Simulation summary

Compound; Symmetry; Theory; Remark; Electron effective mass [electron masses]
Mg3CdZn2O6; Cm; PBEsol+U; -; 0.27
CuSe2NbO7; Cmcm; LDA+U; doubtful; 0.73